When the reaction Mo((CH3)3CN)2(N(CH3)2)2* → Mo((CH3)3CN)2(N(CH3)2)* + N(CH3)2* on Si-terminated tetragonal MoSi2(112) precovered with 19.4 Mo per nm² (1.65 nm² cell) is calculated with r2SCAN+rVV10//rev-vdW-DF2 (remark: the same calculation in rev-vdW-DF2 missed its lab check on clean surfaces' barriers; an adsorbed state may be short-lived; no saddle, as the path falls straight to the products), the barrier along the proposed path, relative to the adsorbed reactant is 0.00 eV.